DFT (PBEsol) run on CdHg3S4 (Pc) finished: energy relative to the I-42m order = -0.411 meV/atom